| Formula | Space group | System | Method | Result |
|---|---|---|---|---|
| CuVO3 | R3c | - | r²SCAN | computed band gap 0.6 eV |
| BaRhH2 | P3_121 | - | r2SCAN+rVV10 | magnetic moment 0.0 μB per atom |
| Zr2TcAg | P4/mmm | - | anisotropic Eliashberg theory in PBEsol | superconducting temperature by anisotropic Eliashberg theory 2.9 K |
| Ti3C2Cl2 | P-3m1 | - | r2SCAN+rVV10 | formation energy -1.5 eV per atom |
| Ni3InPbS2 | R-3m | - | r²SCAN | density 7.79 g/cm³; energy above competing phases 17 meV/atom; cohesive energy 4.00 eV/atom; states at Fermi level 0.37 per eV per atom |
| NaNbN2 | Cm | ISPIN = 1 | r²SCAN | density 4.94 g/cm³; cohesive energy 5.26 eV/atom |
| Ba(SCN)2 | Pmn21 | - | r²SCAN | density 2.62 g/cm³; energy above competing phases 172 meV/atom; cohesive energy 5.23 eV/atom |
| Mn2Os7C | P-6m2 | - | r²SCAN | density 18.93 g/cm³; cohesive energy 7.04 eV/atom; states at Fermi level 0.65 per eV per atom |